Within r²SCAN+rVV10, CsAsS<sub>2</sub> (space group C2/c) is found to have a mean Bader charge (Cs) of 0.83 e, a mean Bader charge (As) of 0.83 e and a mean Bader charge (S) of -0.83 e.
CuKFr<sub>2</sub>F<sub>6</sub> (space group Fm-3m) was studied in r²SCAN, where its mean Bader charge (Fr) equals 0.94 e, its mean Bader charge (K) equals 0.89 e, its mean Bader charge (Cu) equals 1.74 e and its mean Bader charge (F) equals -0.75 e.
Within r²SCAN, Ba3Au2 (space group P-3m1) is found to have a mean Bader charge (Ba) of 1.09 e and a mean Bader charge (Au) of -1.64 e.
ZnPt<sub>6</sub>Ba<sub>2</sub>P (space group R-3m) was studied in r²SCAN, where its mean Bader charge (Ba) equals 1.38 e, its mean Bader charge (Pt) equals -0.55 e, its mean Bader charge (Zn) equals 0.47 e and its mean Bader charge (P) equals 0.09 e.
trizirconium tetranitride (space group R-3m) was studied in r²SCAN, where its mean Bader charge (Zr) equals 2.35 e and its mean Bader charge (N) equals -1.76 e.
vanadium(III) metaphosphate (space group P2<sub>1</sub>2<sub>1</sub>2<sub>1</sub>) was studied in r²SCAN+U, where its mean Bader charge (V) equals 2.09 e, its mean Bader charge (P) equals 3.88 e and its mean Bader charge (O) equals -1.53 e.
Ag<sub>2</sub>As<sub>2</sub>Se<sub>5</sub> (space group C2/m) was studied in r²SCAN+rVV10, where its mean Bader charge (Ag) equals 0.39 e, its mean Bader charge (As) equals 0.53 e and its mean Bader charge (Se) equals -0.37 e.
V<sub>2</sub>O<sub>5</sub>H<sub>2</sub> (space group C2/m) was studied in r²SCAN+U+rVV10, where its mean Bader charge (V) equals 2.24 e, its mean Bader charge (O) equals -1.16 e and its mean Bader charge (H) equals 0.66 e.
Within r²SCAN, RhNb<sub>7</sub> (space group R-3m) is found to have a mean Bader charge (Nb) of 0.20 e and a mean Bader charge (Rh) of -1.38 e.
Cu<sub>5</sub>Ni<sub>4</sub> (space group I4/mmm) was studied in r²SCAN, where its mean Bader charge (Ni) equals -0.03 e and its mean Bader charge (Cu) equals 0.02 e.
Within r²SCAN, La<sub>5</sub>CO<sub>4</sub> (space group Immm) is found to have a mean Bader charge (La) of 1.59 e, a mean Bader charge (C) of -2.02 e and a mean Bader charge (O) of -1.48 e.
Within r²SCAN, InPt<sub>7</sub>Pr<sub>12</sub> (space group I4/mcm) is found to have a mean Bader charge (Pr) of 1.31 e, a mean Bader charge (Pt) of -2.02 e and a mean Bader charge (In) of -1.56 e.
AuSrNaSe<sub>2</sub> (space group P2/c) was studied in r²SCAN+rVV10, where its mean Bader charge (Na) equals 0.85 e, its mean Bader charge (Sr) equals 1.53 e, its mean Bader charge (Au) equals -0.26 e and its mean Bader charge (Se) equals -1.06 e.
Within r²SCAN, cesium bismuth double molybdate (space group P-3) is found to have a mean Bader charge (Cs) of 0.92 e, a mean Bader charge (Bi) of 2.18 e, a mean Bader charge (Mo) of 2.71 e and a mean Bader charge (O) of -1.06 e.
MnCuRb<sub>2</sub>Cl<sub>5</sub> (space group Cmc2<sub>1</sub>) was studied in r²SCAN+U+rVV10, where its mean Bader charge (Rb) equals 0.86 e, its mean Bader charge (Cu) equals 0.62 e, its mean Bader charge (Mn) equals 1.45 e and its mean Bader charge (Cl) equals -0.76 e.
Within r²SCAN+rVV10, Ca<sub>6</sub>N<sub>2</sub>Te<sub>3</sub> (space group I4/mmm) is found to have a mean Bader charge (Ca) of 1.43 e, a mean Bader charge (N) of -1.99 e and a mean Bader charge (Te) of -1.52 e.
Within r²SCAN+U, Co<sub>4</sub>Gd<sub>8</sub>Ba<sub>5</sub>O<sub>21</sub> (space group I4/m) is found to have a mean Bader charge (Ba) of 1.53 e, a mean Bader charge (Gd) of 2.09 e, a mean Bader charge (Co) of 1.26 e and a mean Bader charge (O) of -1.40 e.
Ga<sub>8</sub>PdMg<sub>2</sub> (space group P4/mmm) was studied in r²SCAN, where its mean Bader charge (Mg) equals 1.59 e, its mean Bader charge (Pd) equals -0.89 e and its mean Bader charge (Ga) equals -0.29 e.
Within r²SCAN, Ga<sub>9</sub>Ni<sub>2</sub>Sc<sub>3</sub> (space group Immm) is found to have a mean Bader charge (Sc) of 1.51 e, a mean Bader charge (Ni) of -0.59 e and a mean Bader charge (Ga) of -0.37 e.
Within r²SCAN, CaY4Si3O13 (space group P63) is found to have a mean Bader charge (Ca) of 1.63 e, a mean Bader charge (Y) of 2.30 e, a mean Bader charge (Si) of 3.30 e and a mean Bader charge (O) of -1.59 e.
CdSO3 (space group P21/c) was studied in r²SCAN, where its mean Bader charge (Cd) equals 1.42 e, its mean Bader charge (S) equals 2.62 e and its mean Bader charge (O) equals -1.35 e.
Within r²SCAN+rVV10, AlSrSb (space group Pnma) is found to have a mean Bader charge (Sr) of 1.40 e, a mean Bader charge (Al) of 0.46 e and a mean Bader charge (Sb) of -1.86 e.
Within r²SCAN+U, ScNiBi<sub>2</sub>O<sub>6</sub> (space group Pc) is found to have a mean Bader charge (Bi) of 2.03 e, a mean Bader charge (Ni) of 1.35 e, a mean Bader charge (Sc) of 2.08 e and a mean Bader charge (O) of -1.25 e.
ilmenite potassium metaantimonate was studied in r²SCAN, where its mean Bader charge (K) equals 0.87 e, its mean Bader charge (Sb) equals 3.01 e and its mean Bader charge (O) equals -1.29 e.